At the HSE06 level, LiH (Fm-3m) shows a theoretical maximum gap around the Fermi energy of 3.961 eV and a theoretical E_gap (HOMO-LUMO) of 3.961 eV.